DFT results

SnPb3SSe2Te in Fmm2; DFT-PBE (remark: doubtful: it includes the strain energy of another functional's geometry); enthalpy of formation: -0.5 eV per atom
Sn2Ge2SeTe3 in Pm; DFT (r2SCAN) (remark: doubtful: it includes the strain energy of another functional's geometry); enthalpy of formation: -0.2 eV per atom
YMgAl in P-62m; DFT-PBEsol; enthalpy of formation: -0.2 eV per atom
Sn3S2Se in P-3m1; PET-MAD-S 1.6 (machine-learned potential); enthalpy of formation: -0.4 eV per atom
PbGe3 in P-6m2; DFT-PBE; enthalpy of formation: 0.2 eV per atom
Mg2ScPO2 in I4/mmm; DFT (r2SCAN); enthalpy of formation: -2.4 eV per atom
Mn2RhCoGe2 in P-6m2; DFT (r2SCAN) (remark: doubtful: it includes the strain energy of another functional's geometry); enthalpy of formation: -0.3 eV per atom
HfTaNb2N4 in P3m1; PET-MAD-S 1.6 (machine-learned potential); enthalpy of formation: -1.4 eV per atom
InGaO3 in C2/m; DFT-PBEsol; enthalpy of formation: -1.7 eV per atom
SnF2 in Fm-3m; DFT (LDA); enthalpy of formation: -2.6 eV per atom [measured: SnF2 (monoclinic, C2/c): formation enthalpy -649 kJ/mol, or -2.24 eV/atom]
PdCuCoSn in P3m1; DFT (LDA); enthalpy of formation: 0.2 eV per atom
ScGaP2 in P3m1; DFT-PBEsol; enthalpy of formation: -0.6 eV per atom
WMoSSe3 in P3m1; r2SCAN+rVV10 (remark: doubtful: it includes the strain energy of another functional's geometry); enthalpy of formation: -0.7 eV per atom
Li3Mn2FeO6 in C2/m; PBE+U; enthalpy of formation: -2.1 eV per atom
CrTaNb2N4 in R-3m; DFT (LDA) (remark: doubtful: it includes the strain energy of another functional's geometry); enthalpy of formation: -1.4 eV per atom
Mn6ZrO8 in R-3m; PBE+U; enthalpy of formation: -2.3 eV per atom
Cu3P in P-3m1; DFT-PBEsol; enthalpy of formation: 0.0 eV per atom [measured: Cu3P (P63cm): formation enthalpy -36.2 kcal/mol (298 K)]
Y2ScInN4 in R3m; PET-MAD-S 1.6+D3(BJ) (machine-learned potential); enthalpy of formation: -1.6 eV per atom
CdMn2GeO6 in P-3m1; DFT-PBEsol; enthalpy of formation: -1.4 eV per atom
RuNi3Si4 in Pm; DFT (r2SCAN) (remark: doubtful: it includes the strain energy of another functional's geometry); enthalpy of formation: -0.5 eV per atom
Ca2CrP2O9 in P21/m; PBE+U; enthalpy of formation: -2.9 eV per atom
Sc2YN3 in Immm; DFT-PBEsol (remark: doubtful: it includes the strain energy of another functional's geometry); enthalpy of formation: -2.0 eV per atom
akimotoite (MgSiO3) in R-3; SevenNet-l3i5 (machine-learned potential); enthalpy of formation: -2.7 eV per atom [measured: formation enthalpy -1486.6 kJ/mol (ilmenite, 298.15 K)]
Ho18Co5Sn4 in Pm; DFT-PBE; enthalpy of formation: -0.4 eV per atom
LaFe5Ga in Pnma; DFT-PBE; enthalpy of formation: 0.0 eV per atom
Cu2GaAlO4 in P2/m; DFT-PBEsol; enthalpy of formation: -1.8 eV per atom
Pb7S4Se3 in R-3m, R-3m-ordered, unlike-pair fraction 14%; DFT-PBE; enthalpy of formation: -0.6 eV per atom
In4Al4NP7 in Cm; PBE+D3(BJ); enthalpy of formation: -0.3 eV per atom
B4SbAs2P in P-42m; PBE+D3(BJ) (remark: doubtful: it includes the strain energy of another functional's geometry); enthalpy of formation: 0.0 eV per atom
MoMnO4 in Cmmm; DFT (r2SCAN) (remark: doubtful: it includes the strain energy of another functional's geometry); enthalpy of formation: -2.1 eV per atom [measured: MoMnO4 (C2/m): formation enthalpy -290.7 kcal/mol (298 K)]
NbMn in R-3m; revPBE (remark: doubtful: it includes the strain energy of another functional's geometry); enthalpy of formation: 0.3 eV per atom
Ta2Se3 in P21/m; PET-MAD-S 1.6 (machine-learned potential); enthalpy of formation: -0.9 eV per atom